| Crystal | Case | Functional | Remark | Result |
|---|---|---|---|---|
| TiN(111) with a full NH adlayer extending the nitrogen sublattice | Mg atom (in C5H5Mg; bonded to 5 C, and to 3 N of the surface) of the adsorbed product of the step N-H* + MgCp2 → N-Mg(C5H5)* + CpH, surface coverage 1.08 nm⁻² | PBEsol ΔSCF on r2SCAN+rVV10 geometries | not checked against measurements; an idealized termination; the product may have lower forms | core-level Mg 2p3/2 binding-energy shift (relative to Mg bonded to 10 C in gaseous MgCp2, after adding the adsorbate-free surface's work function) -3.76 eV |
| clean MgO(100) | surface Mg atom (bonded to 3 O, and to C of the adsorbate; 0.5 Å above the adsorbate-free surface's top heavy atom) beside the adsorbed product of the step AlMe3 → AlMe2* + Me*, surface coverage 0.71 nm⁻² | HSE06 ΔSCF on r2SCAN+rVV10 geometries | its lab check passed, but had no case like this; the product may have lower forms | magnesium 2p3/2 core-electron binding energy shift (ΔCEBE) from the same level in the substrate -0.10 eV |
| (101) face of alpha-cristobalite SiO₂ carrying 4.9 hydroxyls per square nanometre as single silanols | Mg atom (bonded to 4 N, and to O of the surface) of intact adsorbed bis(N,N'-diisopropylacetamidinato)magnesium, surface coverage 0.61 nm⁻² | HSE06 ΔSCF on r2SCAN+rVV10 geometries | not checked against measurements; at best metastable, as a reacted form is lower | core-level Mg 2p3/2 binding-energy shift (relative to Mg bonded to 4 N in gaseous Mg(iPr-amd)2) 0.95 eV |